Simulation summary

Q: What does r2SCAN+D3(BJ)-ATM give for the K2CdGeSe4(0 0 1) surface in I-42m, tetragonal (16.9 Å thick film)?
A: The γ_surf is 0.9 J/m^2.